Calculated properties

| Formula | Space group | System | Method | Remark | Maximum site-projected spin moment [Bohr magnetons] |
|---|---|---|---|---|---|
| AgMnInTe$_3$ | P1 | - | mBEEF | - | 4.381 |
| PbGe$_2$Br$_6$ | - | neutral bromine-site vacancy (next to 2 Ge and 1 Pb) in a sheet, supercell of 27 atoms | r²SCAN | - | 0.280 |
| Cs$_4$RuO$_4$ | I4/m | - | HISS | not the ground state | 1.233 |
| SrBi$_2$SnO$_6$ | R3 | neutral bismuth-site vacancy (site 1 of 2), supercell of 30 atoms | GGA-PBEsol | - | 0.112 |